At the MGGAC level, Au2Al2S3Se (C2) shows a CBM effective mass of 0.50 mₑ.
According to BEEF-vdW, HfZr2S4Se2 (P-3m1, no. 164) has a CBM effective mass of 0.62 mₑ.
At the PBEsol level, ordered Mg0.25Cd0.25Zn0.5Se0.5S0.5 (C2, no. 5) shows a CBM effective mass of 0.14 mₑ.
According to MS-B86bl, GaBi3Se3Te3 (Pm, no. 6) (remark: doubtful: the gap is so narrow that the bands may be inverted) has a CBM effective mass of 0.36 mₑ.
At the PBEsol+SOC level, KLuRuH6 (F-43m, no. 216) shows a CBM effective mass of 0.69 mₑ.
At the rMS-RPBEl level, CdPb4Te5 (I4/mmm) (remark: doubtful: the gap is so narrow that the bands may be inverted) shows a CBM effective mass of 0.15 mₑ.
According to PBEsol+D3(BJ), NaAgTe (Cmme, no. 67) (remark: doubtful: it relaxed to a cell whose proportions differ from the given one's by over 8%) has a CBM effective mass of 0.35 mₑ.
At the SCAN+rVV10 level, KGaO2 (P63/mmc, no. 194) shows a CBM effective mass of 0.34 mₑ.
At the PBEsol level, MgPb2Sn2Te5 (Imm2, no. 44) (remark: doubtful: the gap is so narrow that the bands may be inverted) shows a CBM effective mass of 0.21 mₑ.
At the HSE06 level, CdAl2GeN4 (I-42m) shows a CBM effective mass of 0.26 mₑ.
According to SCAN+rVV10, LiTaSe2 (P-6m2, no. 187) has a CBM effective mass of 0.56 mₑ.
According to N12, Ag2CdSiO4 (I-42m) has a CBM effective mass of 0.29 mₑ.
At the r²SCAN+D3(BJ) level, ordered AsSeBr0.75Cl0.25 (Cm, no. 8) shows a CBM effective mass of 0.39 mₑ.
At the HSE06 level, PbZn3Se2Te2 (Cm, no. 8) shows a CBM effective mass of 0.22 mₑ.
At the r²SCAN+D4 level, AgLiCdO2 (C2/m) shows a CBM effective mass of 0.16 mₑ.
According to sX-LDA, CsKPdC2 (P3m1) has a CBM effective mass of 0.65 mₑ.
At the r2SCAN level, NaHBrI (Pm, no. 6) shows a CBM effective mass of 0.34 mₑ.
At the SCAN+rVV10 level, KAlSiO4 (I-4, no. 82) shows a CBM effective mass of 0.51 mₑ.
At the rev-vdW-DF2 level, ordered Ba0.25Sr0.5Ca0.25Te (P2/m, no. 10) (remark: doubtful) shows a CBM effective mass of 0.30 mₑ.
At the PBEsol level, BaSr2HfSn2O9 (P3m1) shows a CBM effective mass of 0.30 mₑ.
At the r2SCAN level, Al2TeSSe (Cc, no. 9) (remark: doubtful) shows a CBM effective mass of 0.48 mₑ.
At the r2SCAN level, Sr2TeCl2 (P-3m1, no. 164) shows a CBM effective mass of 0.54 mₑ.
At the r2SCAN level, Mg2VAs3 (Cmc21, no. 36) (remark: doubtful: the gap is so narrow that the bands may be inverted) shows a CBM effective mass of 0.74 mₑ.
At the PBEsol level, CaZrHf2O7 (C2) shows a CBM effective mass of 0.51 mₑ.
At the BLYP level, Rb3BrI2 (P-3m1, no. 164) shows a CBM effective mass of 0.36 mₑ.
According to r²SCAN+SOC, ordered Na2CuP0.5Sb0.5 (Amm2, no. 38) has a CBM effective mass of 0.26 mₑ.
At the rev-vdW-DF2 level, AgBO2 (C2/m, no. 12) shows a CBM effective mass of 0.70 mₑ.
At the optB88-vdW level, LiZn2GaS4 (I-42m, no. 121) shows a CBM effective mass of 0.22 mₑ.
At the r2SCAN level, ordered AlP0.4As0.6 (R3m, no. 160) shows a CBM effective mass of 0.32 mₑ.
At the LDA level, CaAl2Te4 (Cccm, no. 66) shows a CBM effective mass of 0.28 mₑ.
At the HSE06+D3(BJ) level, BiSbSe2Te (Cm, no. 8) shows a CBM effective mass of 0.42 mₑ.
According to TASK, In2SbAsS6 (Pmn21, no. 31) (remark: doubtful) has a CBM effective mass of 0.50 mₑ.